Relaxed structures from a DFT study of the reaction SiH3N(CH3)2* → N(CH3)2* + SiH3* on Si-terminated tetragonal WSi2(112) precovered with 4.8 CH3 per nm²

They can include metastable forms and reference structures, such as a clean host or a free molecule. Learned potentials proposed many of the starting structures, and made any amorphous part.

A slab (C6H18Si60W24), relaxed in rev-vdW-DF2 with the first 48 atoms held:
108
Lattice="12.8777 0 0 -3.2607 9.6582 0 0 0 25" pbc="T T F"
Si 3.079 3.092 6
Si 9.518 3.092 6
Si -0.154 6.311 6
Si 6.285 6.311 6
Si 3.051 9.531 6
Si 9.49 9.531 6
Si 5.51 2.3 6.67
Si 11.949 2.3 6.67
Si 2.276 5.519 6.67
Si 8.715 5.519 6.67
Si -0.957 8.739 6.67
Si 5.482 8.739 6.67
W 1.479 1.485 7.322
W 7.918 1.485 7.322
W 4.685 4.705 7.322
W 11.124 4.705 7.322
W 1.451 7.924 7.322
W 7.89 7.924 7.322
Si 3.887 0.671 7.973
Si 10.326 0.671 7.973
Si 0.654 3.89 7.973
Si 7.093 3.89 7.973
Si 3.86 7.109 7.973
Si 10.299 7.109 7.973
Si 3.085 3.098 8.643
Si 9.524 3.098 8.643
Si -0.148 6.317 8.643
Si 6.29 6.317 8.643
Si 3.057 9.537 8.643
Si 9.496 9.537 8.643
W 5.493 2.283 9.294
W 11.932 2.283 9.294
W 2.26 5.503 9.294
W 8.699 5.503 9.294
W -0.973 8.722 9.294
W 5.465 8.722 9.294
Si 1.462 1.468 9.946
Si 7.901 1.468 9.946
Si 4.668 4.688 9.946
Si 11.107 4.688 9.946
Si 1.435 7.907 9.946
Si 7.874 7.907 9.946
Si 3.893 0.676 10.616
Si 10.332 0.676 10.616
Si 0.66 3.896 10.616
Si 7.099 3.896 10.616
Si 3.866 7.115 10.616
Si 10.304 7.115 10.616
W -0.159 6.305 11.234
W 3.072 9.549 11.239
W 3.085 3.103 11.252
W 9.527 3.095 11.266
W 6.291 6.319 11.257
W 9.488 9.541 11.255
Si 5.506 2.3 11.876
Si 11.938 2.313 11.892
Si 2.242 5.549 11.886
Si 8.729 5.517 11.893
Si -0.928 8.705 11.883
Si 5.48 8.738 11.87
Si 1.452 1.461 12.766
Si 7.888 1.477 12.77
Si 4.648 4.677 12.788
Si 11.156 4.737 12.791
Si 7.881 7.894 12.765
W 3.9 0.686 13.128
W 0.688 3.91 13.146
W 7.104 3.91 13.133
W 10.325 7.146 13.146
Si 1.303 7.776 13.066
W 10.35 0.696 13.178
W 3.882 7.134 13.162
Si 2.974 9.504 13.815
Si 9.462 9.509 13.845
Si 3.058 3.032 13.856
Si 9.491 3.088 13.854
Si 6.273 6.258 13.856
Si -0.294 6.173 14.325
Si 5.502 8.766 14.336
Si 5.544 2.345 14.497
Si 12.073 2.296 14.527
Si 2.39 5.461 14.484
Si 8.737 5.59 14.516
Si -0.981 8.848 14.487
C -0.518 5.942 16.226
C 11.971 2.179 16.429
C 5.567 2.309 16.399
C 2.687 5.467 16.368
C 8.597 5.535 16.418
C -0.994 9.132 16.373
H 2.064 0.545 16.532
H -0.294 4.905 16.506
H 3.759 5.267 16.525
H -1.548 6.184 16.518
H 11.457 1.256 16.734
H 6.575 2.023 16.74
H 7.701 4.977 16.725
H 4.833 1.598 16.804
H 11.414 3.039 16.832
H 5.349 3.316 16.79
H 2.471 6.462 16.787
H 0.155 6.598 16.796
H 8.539 6.56 16.818
H -0.003 8.912 16.799
H 0.106 2.194 16.864
H 2.093 4.71 16.899
H 9.481 5.044 16.853
H -1.755 8.538 16.899
